- alpha-lithium metaaluminate [R-3m], Cd-for-Al substitution (Cd_Al), under +1% of biaxial strain in the (0001) plane ({111} on the underlying cubic axes), 7.69% Cd: GGA-PBEsol computed largest gap near EF 5.179 eV, computed E_gap (HOMO-LUMO) 0.000 eV
- In2Ga3AlP6 [P1], neutral vacant Ga site (Va_Ga) (site 3 of 3), 24-atom cell, from the pure elements: GGA-PBE (remark: doubtful) E_f 4.05 eV
- TaNbC2 [P-6m2], (11-20) surface, 7.4 Å film: GGA-PBE (remark: doubtful: it includes the strain energy of another functional's geometry) surface energy per unit area 2.28 J m-2
- hcp Ag [P63/mmc], (0001) surface, 14.5 Å film: rSCAN E_vac − EF 4.50 eV; vs experimental value: Ag (phase not stated): work function = 4.1 eV (adjusted value, contact potential)
- Mg4PdZn [C2/m]: GGA-PBE shortest interatomic contact 2.753 Å
- TiGeO4 [Cmmm], (010) facet, 16.1 Å film: LDA+U electron affinity 6.46 eV
- HfZr2TiN4 [P2/m], W substituting for Zr (site 2 of 2), 1 in 8: r2SCAN+rVV10 (remark: doubtful: it includes the strain energy of another functional's geometry) ΔE_sub 3.75 eV
- CaGa2 [P63/mmc], (10-10) facet, 11.5 Å film: r²SCAN (remark: doubtful: the cells may differ in a second way, such as a distortion that only some of them made, so their differences needn't come from the stated change) N(E) within ~0.2 eV of EF 0.599 states/eV per atom
- AlIn3AsSb3 [R3m]: GGA-PBEsol density ρ 5.342 g/cc, nearest-neighbor distance averaged over all atoms 2.640 Å, lattice parameter a 8.948 Å, unit-cell parameter c 10.91 Å, average distance from Al to its 4 nearest neighbors 2.641 Å, average distance from In to its 4 nearest neighbors 2.771 Å
- anhydrous lithium hydroxide [P4/nmm], Pd-for-Li substitution (Pd_Li), under -1% of biaxial strain in the (001) plane, 1 in 8: PBE+D3(BJ) lattice parameter a 3.471 Å, unit-cell parameter c 3.931 Å, avg. dopant–NN distance (4 neighbors) 2.177 Å, change in cell volume per atom -4.286 %
- Cd2ZnTe3 [I-4m2], (100) facet, 9.1 Å film: PBE+D3 electron affinity 3.66 eV
- rock-salt PbTe [Fm-3m]: GGA-PBEsol computed direct gap Eg,dir 0.591 eV; vs experimental value: smallest direct gap = 0.32 eV (rocksalt, 300 K, direct)
- HfZrS2Se2 [P-3m1], vanadium-for-Hf substitution, 1 in 4: r2SCAN+D3(BJ) (remark: doubtful: the moment doesn't fit the electron count, so bands are partly filled on this k-mesh) net spin magnetisation per cell 1.311 Bohr magnetons, highest spin magnetic moment among all atomic sites 1.466 Bohr magnetons
- RhPbBi [Ima2], (010) facet, 10.1 Å film: revPBE E_vac − EF 3.59 eV
- GeSi7 [R3], neutral vacant Si site (Va_Si) (site 1 of 3), 32-atom cell, Ge-rich: GGA-PBEsol E_f 1.65 eV
- Li6GeMoO8 [P2], neutral native O interstitial (O_i), 32-atom cell: HSE06@PBE computed largest gap near EF 3.200 eV, computed E_gap (HOMO-LUMO) 3.200 eV